{"formula": "zinc blende AlN with B on 16.7% of the cation sites and Gd on 16.7% of the cation sites", "case": "stress-free, one quasi-random Al32B8Gd8N48 cell", "xc": "r2SCAN+rVV10", "remark": "not checked against measurements; sensitive to the k-mesh or electronic state", "relative energy with respect to the wurtzite phase [meV per formula unit]": 56.6}
{"formula": "rock salt Al0.67Sc0.33N with As on 4.17% of the anion sites", "case": "stress-free, Al₃₂Sc₁₆N₄₆As₂ SQS supercell, one configuration", "xc": "r2SCAN+rVV10", "remark": "this method missed its lab check", "relative energy with respect to the wurtzite phase [meV per formula unit]": 199.8}
{"formula": "Sr-doped zinc-blende Zn₀.₆₇Mg₀.₃₃O (16.7% of cations replaced)", "case": "stress-free, Zn₂₄Mg₁₆Sr₈O₄₈ SQS supercell, one configuration", "xc": "PBEsol", "remark": "not checked against measurements", "relative energy with respect to the wurtzite phase [meV per formula unit]": 32.3}
{"formula": "rock-salt AlN co-doped with 12.5 at.% Be and 12.5 at.% Sn (cation basis)", "case": "stress-free, Al₃₆Be₆Sn₆N₄₈ SQS supercell, one configuration", "xc": "PBEsol", "remark": "the same calculation in r2SCAN+rVV10 missed its lab check", "relative energy with respect to the wurtzite phase [meV per formula unit]": 310.4}
{"formula": "rock salt ZnO with Li on 4.17% of the cation sites and Sc on 4.17% of the cation sites", "case": "stress-free, one quasi-random Zn44Li2Sc2O48 cell", "xc": "r2SCAN+rVV10", "remark": "this method missed its lab check", "relative energy with respect to the wurtzite phase [meV per formula unit]": 103.0}
{"formula": "zinc blende AlN with Mg on 16.7% of the cation sites and Ge on 16.7% of the cation sites", "case": "stress-free, one quasi-random Al32Mg8Ge8N48 cell", "xc": "PBEsol", "remark": "not checked against measurements", "relative energy with respect to the wurtzite phase [meV per formula unit]": 19.6}
{"formula": "planar-constrained hexagonal h-ZnO doped with Zr on 2.08% of cation sites and charge-balanced by 2.08% cation vacancies", "case": "stress-free, Zn₄₆ZrO₄₈ SQS supercell, one configuration", "xc": "HSE06 on r2SCAN+rVV10 geometries", "remark": "not checked against measurements", "relative energy with respect to the wurtzite phase [meV per formula unit]": 101.7}
{"formula": "AlN with dual cation substitution by Ga (16.7%) and Y (16.7%) in the layered-hexagonal (h-BN-type) phase, layers held planar", "case": "stress-free, Al₃₂Ga₈Y₈N₄₈ SQS supercell, one configuration", "xc": "LDA", "remark": "not checked against measurements", "relative energy with respect to the wurtzite phase [meV per formula unit]": 223.5}
{"formula": "zinc blende AlN with Li on 4.17% of the cation sites and Ta on 4.17% of the cation sites", "case": "stress-free, one quasi-random Al44Li2Ta2N48 cell", "xc": "HSE06 on r2SCAN+rVV10 geometries", "remark": "not checked against measurements", "relative energy with respect to the wurtzite phase [meV per formula unit]": 93.2}
{"formula": "rock-salt Al₀.₆₇Sc₀.₃₃N co-doped with 4.17 at.% Zn and 4.17 at.% Hf (cation basis)", "case": "stress-free, Al₂₈Sc₁₆Hf₂Zn₂N₄₈ SQS supercell, one configuration", "xc": "r2SCAN+rVV10", "remark": "this method missed its lab check", "relative energy with respect to the wurtzite phase [meV per formula unit]": 91.5}
{"formula": "Al₀.₆₇Sc₀.₃₃N with dual cation substitution by Mg (4.17%) and Si (4.17%) in the layered-hexagonal (h-BN-type) phase, layers held planar", "case": "stress-free, Al₂₈Sc₁₆Si₂Mg₂N₄₈ SQS supercell, one configuration", "xc": "PBEsol", "remark": "not checked against measurements", "relative energy with respect to the wurtzite phase [meV per formula unit]": 39.7}
{"formula": "rock-salt AlN co-doped with 12.5 at.% Mg and 12.5 at.% Zr (cation basis)", "case": "stress-free, Al₃₆Mg₆Zr₆N₄₈ SQS supercell, one configuration", "xc": "r2SCAN+rVV10", "remark": "this method missed its lab check", "relative energy with respect to the wurtzite phase [meV per formula unit]": 157.0}
{"formula": "zinc blende GaN co-doped with 12.5% Be and 12.5% Sn on the cation sites", "case": "stress-free, Ga₃₆Be₆Sn₆N₄₈ SQS supercell, one configuration", "xc": "HSE06 on r2SCAN+rVV10 geometries", "remark": "not checked against measurements", "relative energy with respect to the wurtzite phase [meV per formula unit]": -9.7}
{"formula": "rock salt Al0.67Sc0.33N with Ca on 2.08% of the cation sites and Si on 2.08% of the cation sites", "case": "stress-free, one quasi-random Al30Sc16SiCaN48 cell", "xc": "PBEsol", "remark": "the same calculation in r2SCAN+rVV10 missed its lab check", "relative energy with respect to the wurtzite phase [meV per formula unit]": 51.2}
{"formula": "zinc blende AlN co-doped with 12.5% Be and 12.5% Ge on the cation sites", "case": "stress-free, Al₃₆Be₆Ge₆N₄₈ SQS supercell, one configuration", "xc": "r2SCAN+rVV10", "remark": "not checked against measurements", "relative energy with respect to the wurtzite phase [meV per formula unit]": 5.1}
{"formula": "rock salt Al0.75Sc0.25N with Ca on 8.33% of the cation sites and Ti on 8.33% of the cation sites", "case": "stress-free, one quasi-random Al28Sc12Ti4Ca4N48 cell", "xc": "r²SCAN", "remark": "the same calculation in r2SCAN+rVV10 missed its lab check", "relative energy with respect to the wurtzite phase [meV per formula unit]": 153.9}
{"formula": "zinc blende Al0.67Sc0.33N with C on 4.17% of the anion sites and O on 4.17% of the anion sites", "case": "stress-free, Al₃₂Sc₁₆C₂N₄₄O₂ SQS supercell, one configuration", "xc": "LDA", "remark": "not checked against measurements", "relative energy with respect to the wurtzite phase [meV per formula unit]": 122.3}
{"formula": "AlN with dual cation substitution by Li (2.08%) and Si (4.17%) in the layered-hexagonal (h-BN-type) phase, layers held planar", "case": "stress-free, Al₄₅Si₂LiN₄₈ SQS supercell, one configuration", "xc": "HSE06 on r2SCAN+rVV10 geometries", "remark": "not checked against measurements", "relative energy with respect to the wurtzite phase [meV per formula unit]": 214.9}
{"formula": "rock-salt AlN co-doped with 8.33 at.% Sr and 8.33 at.% Si (cation basis)", "case": "stress-free, Al₄₀Sr₄Si₄N₄₈ SQS supercell, one configuration", "xc": "HSE06 on r2SCAN+rVV10 geometries", "remark": "the same calculation in r2SCAN+rVV10 missed its lab check", "relative energy with respect to the wurtzite phase [meV per formula unit]": 449.6}
{"formula": "zinc blende GaN with Be on 16.7% of the cation sites and Si on 16.7% of the cation sites", "case": "stress-free, one quasi-random Ga32Be8Si8N48 cell", "xc": "r²SCAN", "remark": "not checked against measurements", "relative energy with respect to the wurtzite phase [meV per formula unit]": -15.9}
{"formula": "zinc blende ZnO co-doped with 8.33% Na and 8.33% Ga on the cation sites", "case": "stress-free, Zn₄₀Na₄Ga₄O₄₈ SQS supercell, one configuration", "xc": "PBEsol", "remark": "not checked against measurements", "relative energy with respect to the wurtzite phase [meV per formula unit]": 1.0}
{"formula": "zinc blende GaN co-doped with 12.5% Sr and 12.5% Zr on the cation sites", "case": "stress-free, Ga₃₆Sr₆Zr₆N₄₈ SQS supercell, one configuration", "xc": "r²SCAN", "remark": "not checked against measurements; sensitive to the k-mesh or electronic state", "relative energy with respect to the wurtzite phase [meV per formula unit]": 43.2}
{"formula": "layered hexagonal (held flat) GaN with Zn on 37.5% of the cation sites and Mo on 12.5% of the cation sites", "case": "stress-free, one quasi-random Ga24Zn18Mo6N48 cell", "xc": "PBEsol", "remark": "not checked against measurements; a structure wasn't relaxed in its final electronic state; a structure has almost no gap, so the k-mesh may be too coarse; an electronic state is unsure", "relative energy with respect to the wurtzite phase [meV per formula unit]": 201.1}
{"formula": "rock salt Al0.75Sc0.25N with As on 8.33% of the anion sites", "case": "stress-free, Al₃₆Sc₁₂N₄₄As₄ SQS supercell, one configuration", "xc": "PBEsol", "remark": "the same calculation in r2SCAN+rVV10 missed its lab check", "relative energy with respect to the wurtzite phase [meV per formula unit]": 221.1}
{"formula": "zinc blende AlN co-doped with 12.5% Ca and 12.5% Sn on the cation sites", "case": "stress-free, Al₃₆Ca₆Sn₆N₄₈ SQS supercell, one configuration", "xc": "PBEsol", "remark": "not checked against measurements", "relative energy with respect to the wurtzite phase [meV per formula unit]": 35.6}
{"formula": "zinc blende ZnO co-doped with 16.7% Li and 16.7% Al on the cation sites", "case": "stress-free, Zn₃₂Li₈Al₈O₄₈ SQS supercell, one configuration", "xc": "r²SCAN", "remark": "not checked against measurements", "relative energy with respect to the wurtzite phase [meV per formula unit]": -4.2}
{"formula": "rock salt Al0.75Sc0.25N with Si on 2.08% of the cation sites and C on 2.08% of the anion sites", "case": "stress-free, one quasi-random Al35Sc12SiCN47 cell", "xc": "PBEsol", "remark": "the same calculation in r2SCAN+rVV10 missed its lab check", "relative energy with respect to the wurtzite phase [meV per formula unit]": 97.0}
{"formula": "zinc blende Zn0.67Mg0.33O with uncompensated vacancies on 4.17% of the O sites", "case": "stress-free, Zn₃₂Mg₁₆O₄₆ SQS supercell, one configuration", "xc": "r2SCAN+rVV10", "remark": "not checked against measurements", "relative energy with respect to the wurtzite phase [meV per formula unit]": 29.3}
{"formula": "zinc blende AlN co-doped with 16.7% B and 16.7% Lu on the cation sites", "case": "stress-free, Al₃₂B₈Lu₈N₄₈ SQS supercell, one configuration", "xc": "HSE06 on r2SCAN+rVV10 geometries", "remark": "not checked against measurements", "relative energy with respect to the wurtzite phase [meV per formula unit]": 60.7}
{"formula": "layered hexagonal (held flat) AlN with Zn on 8.33% of the cation sites and Ge on 8.33% of the cation sites", "case": "stress-free, one quasi-random Al40Zn4Ge4N48 cell", "xc": "r2SCAN+rVV10", "remark": "not checked against measurements", "relative energy with respect to the wurtzite phase [meV per formula unit]": 269.2}
{"formula": "Al₀.₆₇Sc₀.₃₃N with dual cation substitution by Ca (4.17%) and Hf (4.17%) in the layered-hexagonal (h-BN-type) phase, layers held planar", "case": "stress-free, Al₂₈Sc₁₆Hf₂Ca₂N₄₈ SQS supercell, one configuration", "xc": "LDA", "remark": "not checked against measurements", "relative energy with respect to the wurtzite phase [meV per formula unit]": 17.6}
{"formula": "layered hexagonal GaN doped with 4.17 cat% Dy, held flat", "case": "stress-free, Ga₄₆Dy₂N₄₈ SQS supercell, one configuration", "xc": "HSE06 on r2SCAN+rVV10 geometries", "remark": "not checked against measurements", "relative energy with respect to the wurtzite phase [meV per formula unit]": 457.8}